First-principles data

monoclinic CdO4Tc in C2/c | r2SCAN | effective electron mass at 6° to the c direction 2.9 m_0 | electron mass in a direction 6° away from the perpendicular to the b–c plane 13 m_0 | electron effective mass m_e* along the b direction 19 m_0
C10H6Ag2N10O6 in C2/c | r2SCAN+rVV10 | electron effective mass m_e* along the b direction 3.2 m_0 | electron effective mass along a 18 m_0
orthorhombic BC3K2N3 in Fdd2 | r2SCAN | c-axis electron effective mass 2.8 m_0 | electron effective mass along a 9.2 m_0 | electron effective mass m_e* along the b direction 9.3 m_0
trigonal F6IrLa in P-31c | r2SCAN | electron effective mass in the ab plane 11 m_0 | c-axis electron effective mass 6.5 m_0
hexagonal InS in P63/mmc | r2SCAN+rVV10 | electron effective mass in the ab plane 0.20 m_0 | c-axis electron effective mass 0.16 m_0 [measured: InS (orthorhombic, Pnnm): electron mass = 0.4 m_e]
orthorhombic CH7ClCuN2O6 in Pnma | r2SCAN+rVV10 | electron effective mass m_e* along the b direction 4.0 m_0 | electron effective mass along a 37 m_0
monoclinic Cl6K2NaY in P21/c | r2SCAN+rVV10 | electron effective mass m_e* along the b direction 9.0 m_0 | m_e* (14° from c*) 15 m_0 | electron effective mass at 14° from the a axis 26 m_0
triclinic C6H6N2O5 in P-1 | r2SCAN+rVV10 | electron effective mass at 4° from the a axis 0.85 m_0 | electron effective mass along a direction 11° from [1−1−1] 8.0 m_0 | electron effective mass along a direction 5° from [01−1] 21 m_0